Ba3Sn3Bi4 in P21/m
functional: r²SCAN
formation energy: -0.66 eV/atom

Mn3AlB4 in Pmmm
functional: r²SCAN
formation energy: -0.39 eV/atom